First-principles data

formula & case & functional & remark & result \\
\hline
zircon-type ZrSiO$_4$ & Ba$_\text{Si}$ defect & HSE06 & - & minimum Ba–O interatomic distance in charge state -2 2.27 Å; off-centre displacement of the Ba atom at charge -2 0.96 Å \\
cubic perovskite SrTiO$_3$ & Ba$_\text{Sr}$ defect & DD-RSH-CAM & this charge state isn't settled & minimum Ba–O interatomic distance in charge state +2 2.52 Å; off-centre displacement of the Ba atom at charge +2 0.10 Å \\